* Al₄PAs₃ [Amm2, orthorhombic]: rSCAN mean electron mass 0.31 electron masses
* CuAl₃As₂Te₂ [P-4m2, tetragonal]: r2SCAN mean electron mass 0.38 electron masses
* In₂Se₅ [Cc, monoclinic], -3% uniaxial strain along [100], other dimensions held: HLE16 mean electron mass 0.67 electron masses
* Lu₆TeO₁₂ [R-3, rhombohedral]: MS2 mean electron mass 0.58 electron masses
* MgZn₇S₄Se₄ [P3m1, trigonal]: r2SCAN mean electron mass 0.18 electron masses
* K₂NaLaF₆ [I4/m, tetragonal]: PBEsol mean electron mass 0.56 electron masses
* As₃N₅ [C2/c, monoclinic], at 20 GPa: SCAN mean electron mass 0.31 electron masses
* Cu₃TaS₃Te [R3m, rhombohedral], +2% uniaxial strain along [1-100]: PBEsol mean electron mass 1.15 electron masses
* K3Na2AuO2Te [P-4m2]: r2SCAN+D3(BJ)-ATM mean electron mass 1.02 electron masses
* Zn₃P₂O₈ [P-1, triclinic]: r2SCAN+D4 mean electron mass 0.43 electron masses
* C3H9ClSi [P21/m], at 2 GPa: LDA (remark: doubtful) mean electron mass 0.56 electron masses
* NaMgSbI₆ [P312, trigonal]: MN15-L mean electron mass 0.79 electron masses